At the r²SCAN+rVV10 level, sodium hexafluoroplumbate (P-31m, no. 162) shows an effective hole mass m_h* along the direction of largest mass of 23.16 m_0, a splitting between the top two valence bands at the VBM of 0.17 eV, a minimum CB to CB+1 separation ΔE_min around the CBM of 5.00 eV and a closest approach in energy of the top valence band to the next lower band around the VBM of 0.00 eV.